{"compound": "Br₃CsSn", "space_group": "I4/mcm, No. 140", "method": "DFT (LDA)", "remark": "without LO-TO splitting", "highest zone-center phonon frequency [cm-1]": 159}
{"compound": "MgSe₄TeZn₄", "space_group": "Cm, No. 8", "method": "DFT-PBEsol", "remark": "doubtful", "mean electronic relative permittivity": 7.153, "long-wavelength refractive index (mean over directions)": 2.675}
{"compound": "NOP", "space_group": "P3₂, No. 145", "method": "LAK", "remark": "doubtful: it includes the strain energy of another functional's geometry", "energy relative to the I212121 structure [meV/atom]": 22.16}
{"compound": "Nb₁₁Os", "space_group": "Immm, No. 71", "method": "DFT-HSE06", "volume [Å³/atom]": 17.4}
{"compound": "AgBaP₃Si₂", "space_group": "P2₁/m, No. 11", "method": "MACE-MPA-0 (machine-learned potential)", "shear modulus (Hill average) [GPa]": 15.14, "Young's modulus (Hill average) [GPa]": 39.73, "Poisson's ratio (Hill average)": 0.312, "longitudinal speed of sound in a polycrystal [km/s]": 3.730, "transverse speed of sound in a polycrystal [km/s]": 1.951, "elastic Debye temperature [K]": 226.8}
{"compound": "SnC", "space_group": "P42/mnm", "method": "DFT-r2SCAN", "remark": "doubtful", "mean electronic relative permittivity": 8.880, "long-wavelength refractive index (mean over directions)": 2.980}
{"compound": "AuSBr", "space_group": "P-1", "method": "rVV10", "volume [Å³/atom]": 25.9}
{"compound": "TaSi2C3", "space_group": "I-4m2", "method": "DFT-HSE06", "calculated band gap [eV]": 0.00}